Computed values

Within LAK on r2SCAN geometries, an O atom (bonded to 4 Zn; 3.15 Å from the defect) at interstitial H (charge +1; as a hydroxyl; nearest metals Zn at 2.3 Å, Zn at 2.4 Å, Zn at 2.5 Å, Zn at 2.6 Å and In at 2.8 Å) in amorphous multicomponent oxide with In, Ga and Zn cations in a mole ratio of 1:3:6 (remark: such values missed their lab check; a learned potential made the glass; includes a lasting rearrangement of the glass) is found to have a ¹⁷O quadrupolar coupling constant C_Q of -1.80 MHz.
An O atom (neighbours Zn at 1.93 Å (which has 4 O), Ga at 1.96 Å (4 O), In at 2.14 Å (5 O), In at 2.58 Å (6 O); 2.04 Å from the defect) at an O vacancy with one H 3.9 Å away (charge -1; as H on metal; the missing O was bonded to 1 In, 2 Ga and 1 Zn; the metals nearest to the vacant site are Ga at 1.8 Å, In at 2.0 Å, In at 2.2 Å, Zn at 2.5 Å and In at 3.2 Å) in amorphous multicomponent oxide with In, Ga and Zn cations in a mole ratio of 1:2:1 was studied in LAK on r2SCAN geometries (remark: such values missed their lab check; a learned potential made the glass; the structure isn't a minimum in HSE06; metals trap two of the electrons, and in HSE06 such forms are almost never as stable as charge +1), where its ¹⁷O quadrupolar coupling constant C_Q equals 3.41 MHz and its η_Q equals 0.70.